Calculated properties

crystal & case & functional & remark & result \\
\hline
the reaction cyclo[C(CHCH2)CHCHCHCHCH]* + O* → cyclo[C(CHCH)CHCHCHCHCH]* + OH* on Mo(111) & - & r2SCAN+rVV10//rev-vdW-DF2 & not checked against measurements & reaction energy (each species adsorbed separately) 0.57 eV \\
the reaction CHC* → CH* + C* on Si-terminated C54-TiSi2(111) & - & r2SCAN+rVV10//rev-vdW-DF2 & not checked against measurements; the surface itself rearranges & reaction energy (each species adsorbed separately) -0.34 eV \\
the reaction H2* → 2 H* on Ru(0001) precovered with 7.9 O per nm² & 1.02 nm² cell & RPBE//rev-vdW-DF2 & not checked against measurements & reaction energy (each species adsorbed separately) -0.05 eV \\
amorphous sp²-BN & reaction B-N + NH3 → B-NH2 + H-N of one molecule with one B-N bond, breaking one 1.48 Å bond, chosen for its low saddle-point energy, between an attacked B with 3 N ligands and a leaving N linking 3 B at 102° and 143° to the bond & r2SCAN+rVV10 & this method missed its lab check on reaction energies; the glass is a bond-switching model; other bonds change too & reaction energy (from the free gas and the empty glass, negative if favourable) -2.57 eV \\
dissociation of adsorbed RuO3(OH) into adsorbed RuO4 and adsorbed H on the Ru/Si-terminated (110) surface of CsCl-type RuSi & - & RPBE//rev-vdW-DF2 & this method puts whole depositions too far uphill & reaction energy (each species adsorbed separately) 0.57 eV \\
reaction C2H6* → 2 CH3* on Si-terminated hexagonal MoSi2(10-11) & - & RPBE//rev-vdW-DF2 & not checked against measurements & reaction energy (each species adsorbed separately) -0.31 eV \\
AlI* + H* -> Al* + HI* on RhAl(110) (Al/Rh termination) & - & rev-vdW-DF2 & this method puts whole depositions too far uphill & reaction energy (each species adsorbed separately) 1.85 eV \\
otherwise H-covered Ge(001)-2×1 & reaction SiH3* + H* → SiH2* + H2(g) (elimination from an adsorbed fragment; the group's H leaves with the other site's H) at neighbouring atoms of two dimers in one row (Ge-SiH3 and Ge-H), 2.56 nm² cell & r2SCAN+rVV10 & not checked against measurements & reaction energy (to the separated products, at the best site found) 1.09 eV \\
the reaction CNH2* → CNH* + H* on Ni/Si-terminated NiSi(111) & - & RPBE//rev-vdW-DF2 & not checked against measurements & reaction energy (each species adsorbed separately) -0.26 eV \\
the reaction SiO* → O* + Si* on Rh(111) & - & optB88-vdW//rev-vdW-DF2 & not checked against measurements & reaction energy (each species adsorbed separately) 0.37 eV \\
H-capped silicon (100)-(2×1) surface, one H on each atom of the dimers & reaction Si-H* + SiH3Me → Si-SiH2Me* + H2 (SiH3Me = methylsilane), slab cell with a surface area of 1.18 nm² & r2SCAN+rVV10 & not checked against measurements & reaction energy (from the separated reactants to the adsorbed products) -0.24 eV; reaction energy (from the separated reactants to the separated products) -0.20 eV; desorption energy of the gaseous product 0.04 eV \\
amorphous HfO2 with 6.7 OH per nm² & reaction HexSH → C6H13S* + H* (by S-H scission; HexSH = hexanethiol), 1.19 nm² cell & optB88-vdW//r2SCAN+rVV10 & not checked against measurements; one patch of a glass that a learned potential made; other bonds change too & reaction energy (from the separated reactants to the adsorbed products) -0.96 eV \\
*CH3O → *HCHO + *H over W(110) & - & optB88-vdW//rev-vdW-DF2 & not checked against measurements & reaction energy (each species adsorbed separately) -0.25 eV \\
amorphous SiO2 surface with an OH density of 4.1 nm⁻² & reaction O-H* + Hf(NMe2)4 → O-Hf(NMe2)3* + HNMe2 (Hf(NMe2)4 = tetrakis(dimethylamido)hafnium) at a full inhibitor layer of methanesulfonic acid (bound by MeSO3H + OH* → CH3SO3* + H2O; 3.4 per nm²), less one molecule per cell,, slab cell with a surface area of 1.45 nm² & r2SCAN+rVV10 & not checked against measurements; one patch of a glass that a learned potential made; the slab has a lower form & reaction energy (from the separated reactants to the adsorbed products) -1.11 eV; reaction energy (from the separated reactants to the separated products) -0.60 eV \\
reaction Mo((CH3)3CN)(NH)* → Mo((CH3)3CN)N* + H* on Mo/N-terminated β-Mo2N(001) & - & r2SCAN+rVV10//rev-vdW-DF2 & this method puts whole depositions too far uphill; the program warned about an electronic state & reaction energy (each species adsorbed separately) 0.51 eV \\
*CH2CO → *CH2C + *O over Ni(111) & - & r2SCAN+rVV10//rev-vdW-DF2 & not checked against measurements & reaction energy (each species adsorbed separately) -0.48 eV \\
*OSiO → *SiO + *O over Ir(111) & - & r2SCAN+rVV10//rev-vdW-DF2 & not checked against measurements & reaction energy (each species adsorbed separately) 0.31 eV \\
clean TiN (100) facet & reaction Mo(PhEt)2 → C16H19Mo* + H* (by C-H scission, on the surface's metal atoms; Mo(PhEt)2 = bis(ethylbenzene)molybdenum) at a full inhibitor layer of pyridine (bound by pyridine → C5H4N* + ½ H2; 4.5 per nm²), slab cell with a surface area of 1.78 nm² & r2SCAN+rVV10 & not checked against measurements; a structure isn't fully relaxed; other bonds change too; the inhibitors move aside, over an unknown barrier & reaction energy (from the separated reactants to the adsorbed products) 0.23 eV \\
surface decomposition of TaHBr4* to TaBr4* + H* on the Al termination of Al3Ta(110) & - & optB88-vdW//rev-vdW-DF2 & this method puts whole depositions too far uphill & reaction energy (each species adsorbed separately) 0.03 eV \\
the reaction CH3N(C)CH2* → CH2N(C)CH2* + H* on Ni-terminated δ-Ni2Si(100) (axes b < a < c) & - & RPBE//rev-vdW-DF2 & not checked against measurements & reaction energy (each species adsorbed separately) 0.69 eV \\
dissociation of adsorbed BN into adsorbed B and N on Al/Co-terminated CoAl(110) & - & optB88-vdW//rev-vdW-DF2 & not checked against measurements & reaction energy (each species adsorbed separately) 0.22 eV \\
clean Pt(111) & reaction Ru(tmm)(CO)3 → C7H5O3Ru* + H* (by C-H scission; Ru(tmm)(CO)3 = tricarbonyl(trimethylenemethane)ruthenium) at a full inhibitor layer of (dimethylamino)trimethylsilane (bound by SiMe3(NMe2) → SiC5H14N* + ½ H2; 1.8 per nm²), slab cell with a surface area of 1.67 nm² & r2SCAN+rVV10 & not checked against measurements; other bonds change too; the inhibitors move aside, over an unknown barrier & reaction energy (from the separated reactants to the adsorbed products) -1.13 eV \\
surface decomposition of SiHI3* to SiHI2* + I* on the Si termination of CoSi2(111) & - & r2SCAN+rVV10//rev-vdW-DF2 & not checked against measurements & reaction energy (each species adsorbed separately) -1.63 eV \\
the reaction Sc(CH3)I2* → ScI2* + CH3* on Al/Sc-terminated Al3Sc(111) & - & RPBE//rev-vdW-DF2 & this method puts whole depositions too far uphill & reaction energy (each species adsorbed separately) 0.15 eV \\
organosilica glass (SiCOH) with Si:CH3 = 3:2 (model composition Si27C18O45H54) & reaction Si-O + H2O → Si-OH + H-O of one molecule with one Si-O bond, scission of a representative 1.61 Å bond, with 4 O around the attacked silicon and 2 Si subtending 145° at the leaving oxygen & PBE0-D3(BJ) on r2SCAN+rVV10 geometries & the same calculation in r2SCAN+rVV10 missed its lab check on reaction energies; the glass is a bond-switching model & reaction energy (from the free gas and the empty glass, negative if favourable) 0.09 eV \\
amorphous Al2O3 surface with an OH density of 7.2 nm⁻² & reaction O-H* + Ru(tmm)(CO)3 → O-Ru(CO)3(tmm·H)* (Ru(tmm)(CO)3 = tricarbonyl(trimethylenemethane)ruthenium) at a full inhibitor layer of acetylacetone (enol) (bound by Hacac + OH* → C5H7O2* + H2O; 3.6 per nm²), less one molecule per cell,, slab cell with a surface area of 1.11 nm² & ωB97M-V//r2SCAN+rVV10 & not checked against measurements; one patch of a glass that a learned potential made; the slab has a lower form & reaction energy (from the separated reactants to the adsorbed products) 0.15 eV \\